Zr2CSb in P6_3/mmc, no. 194
functional: r2SCAN, for the best-conducting or the mean polarisation
remark: above a zero of ε1 at 2.51 eV that is too damped to count
Epl of the lowest plasmon mode (best-conducting or average polarization): 18.24 eV